Task: estimate the HSE06 ΔSCF on r2SCAN+rVV10 geometries result for a surface Hf atom (bonded to 6 O, and to Cl of the adsorbate; 1.1 Å below the adsorbate-free surface's top heavy atom) beside the adsorbed product of the step O-H* + TaCl5 → O-TaCl4* + HCl on hydroxylated monoclinic HfO2(001), with 7.6 bridging OH per nm² (coverage 0.95 per nm²) (remark: its lab check passed, but had no case like this; the product may have lower forms; less sure for a transition metal in a compound).
Answer: Hf 4f7/2 core-level shift with respect to the substrate line 0.33 eV